Simulation summary

CaAg6Sn6 (No. 71) was studied in DFT-r2SCAN, where its states at the Fermi level equals 0.33 per eV per atom.

La2PtAu3Ge4 (P-4m2) was studied in DFT-r2SCAN, where its nearest neighbours (Au–Ge) equals 2.53 Å, its nearest neighbours (Pt–Ge) equals 2.59 Å and its nearest neighbours (La–Pt) equals 3.37 Å.

SrMgTe2 (No. 166) was studied in r2SCAN+rVV10, where its energy above hull equals 57 meV/atom, its cohesive energy equals 3.67 eV/atom, its density equals 4.88 g/cm³ and its formation energy with spin-orbit coupling equals -1.470 eV/atom.

C13H14O3S2 (No. 4) was studied in r2SCAN + SOC, where its valence spin splitting equals 0.00 meV and its conduction spin splitting equals 0.00 meV.

K2NpPuTe4 (No. 10) was studied in r2SCAN+rVV10, where its effective density of valence states at 300 K equals 5.2e+19 per cm³, its distance to the next valence band of its spin equals 0.07 eV and its distance to the valence top of the other spin equals 0.76 eV.

Cr4Mn2Al3C3 (No. 15) was studied in DFT-r2SCAN, where its largest spin moment within a sphere equals 2.53 μB and its best other order less best altermagnet equals -54 meV per magnetic atom.

Within DFT-HSE06, C26H26N2O3S (No. 1) is found to have a computed band gap of 2.24 eV.

Ba2Pd6GeAs (No. 166) was studied in DFT-r2SCAN, where its elastic constant (C11) equals 136 GPa, its elastic constant (C12) equals 71.2 GPa, its elastic constant (C13) equals 72.2 GPa, its elastic constant (C33) equals 122 GPa, its elastic constant (C44) equals 20.5 GPa and its elastic constant (C14) equals -11.2 GPa.

CaPdIn2 (No. 63) was studied in DFT-r2SCAN, where its interband ε2 (0.5 eV) equals 35, its interband ε2 (0.75 eV) equals 33, its interband ε2 (1 eV) equals 27, its interband ε2 (1.25 eV) equals 26, its interband ε2 (1.5 eV) equals 20 and its interband ε2 (2 eV) equals 14.

Within r2SCAN + SOC, CaCr2O4 (Fd-3m) is found to have an orbital moments (spins along a, Cr) of -0.025 μB.

Within r2SCAN+rVV10, Sr2BiSb2 (Immm) is found to have a bulk modulus of 43 GPa.

Within DFT-r2SCAN, Ba3AlSb2O9 (P-3m1) is found to have a shear modulus of 93.8 GPa, a Young's modulus of 234 GPa, a Poisson ratio of 0.25, a density of 6.78 g/cm³, a hydrostatic bulk modulus of 155 GPa and a universal anisotropy index of 0.28.

Ho3ScO6 (No. 148) was studied in DFT-r2SCAN, where its distance to the next valence band equals 0.00 eV.

Within r2SCAN+U+rVV10, KCoScBr6 (No. 5) is found to have a quadrupole coupling size (Co) of 77.9 MHz, a highest NQR line (Co) of 16.6 MHz, a field gradient Vzz (Sc) of 0.045 ×10²¹ V/m², a field gradient's asymmetry (Sc) of 0.84, a quadrupole coupling size (Sc) of 0.241 MHz and a highest NQR line (Sc) of 0.048 MHz.

Tl4O3 (No. 11) was studied in r2SCAN+rVV10 shifted to the HSE06 gap, where its refractive index at 589 nm (nearly perpendicular to the ab plane) equals 3.46, its refractive index at 589 nm (along b) equals 3.52 and its refractive index at 589 nm (at 7° from a) equals 3.68.

Nb2V5Mo4 (No. 2) was studied in DFT-r2SCAN, where its states at the Fermi level equals 0.98 per eV per atom.

Within r2SCAN+rVV10, Rb2SnTeS2 (C2/m) is found to have a hole mass (along b) of 0.80 m_e, a hole mass (at 8° from [10−1]) of 1.5 m_e and a hole mass (at 14° from [101]) of 3.2 m_e.

Within DFT-r2SCAN, LaYNiPt (Amm2) is found to have an interband ε2 (3 eV) of 11 and an interband ε2 (5 eV) of 7.3.

Within DFT-r2SCAN, Eu2Zn2As3 (No. 12) is found to have an electrons per atom (filled shells, Eu 5d) of 1.7, an electrons per atom (filled shells, Eu 4f) of 6.9, a band centre from the Fermi level (filled shells, Eu 4f) of -0.41 eV, an electrons per atom (filled shells, Zn 3d) of 10, a band centre from the Fermi level (filled shells, Zn 3d) of -8.04 eV and an electrons per atom (filled shells, As 4s) of 1.6.

Within DFT-HSE06, Bi5Al3Cl12 (No. 167) is found to have a computed least direct gap of 2.47 eV, a computed band gap with spin-orbit coupling of 1.98 eV and a computed least direct gap with spin-orbit coupling of 1.98 eV.

Within r2SCAN + SOC, C10H10O12Zn2 (No. 14) is found to have a valence spin splitting of 0.00 meV, a valence spin splitting coefficient α of 0.00 eV Å, a conduction spin splitting of 0.00 meV and a conduction spin splitting coefficient α of 0.00 eV Å.

Within DFT-r2SCAN, Sr4HfZr3O12 (No. 2) is found to have an electron mass (at 17° from [111]) of 0.76 m_e, an electron mass (at 14° from [11−1]) of 0.79 m_e and an electron mass (at 10° from [1−10]) of 0.97 m_e.

Within DFT-r2SCAN, CuAuF5 (No. 2) is found to have a distance to the next valence band of its spin of 0.63 eV.

La4NiS7 (No. 12) was studied in DFT-r2SCAN, where its net moment equals 0.04 μB per atom.

SrBi2F11 (No. 72) was studied in DFT-r2SCAN, where its density equals 4.99 g/cm³.

Within r2SCAN+rVV10, K2PbHgBr6 (No. 146) is found to have a mean Bader basin volume (K) of 22.8 Å³, a mean Bader basin volume (Pb) of 24.9 Å³, a mean Bader basin volume (Hg) of 21.2 Å³ and a mean Bader basin volume (Br) of 41.3 Å³.

Within r2SCAN+rVV10, C8H17N3O4 (No. 4) is found to have an electron density of states mass of 6.7 m_e, an effective density of conduction states at 300 K of 4.4e+20 per cm³, a distance to the next conduction band of 0.05 eV, a hole mass of 4.9 m_e, a hole density of states mass of 4.1 m_e and an effective density of valence states at 300 K of 2.1e+20 per cm³.

HgGaAlS4 (No. 82) was studied in DFT-r2SCAN, where its mean Bader basin volume (Hg) equals 24.1 Å³, its mean Bader basin volume (Ga) equals 12.3 Å³, its mean Bader basin volume (Al) equals 5.3 Å³ and its mean Bader basin volume (S) equals 29.6 Å³.

Within DFT-r2SCAN, Gd3Ni6Al2 (Im-3m) is found to have an interband ε2 (0.5 eV) of 90, an interband ε2 (0.75 eV) of 57, an interband ε2 (1 eV) of 35, an interband ε2 (1.25 eV) of 26, an interband ε2 (1.5 eV) of 31 and an interband ε2 (2 eV) of 25.

PdSnS4 (C2/m) was studied in r2SCAN+rVV10, where its electron mass (along b) equals 0.41 m_e, its electron mass (at 2° from [10−1]) equals 0.74 m_e and its electron mass (at 28° from the normal to the ab plane) equals 1.9 m_e.

MgZn4Ga2 (No. 2) was studied in DFT-r2SCAN, where its mean Bader charge (Mg) equals 1.55 e, its mean Bader charge (Zn) equals -0.08 e and its mean Bader charge (Ga) equals -0.61 e.

K2CeReO6 (No. 99) was studied in r2SCAN+U, where its computed least direct gap equals 0.11 eV and its computed band gap with spin-orbit coupling equals 0.14 eV.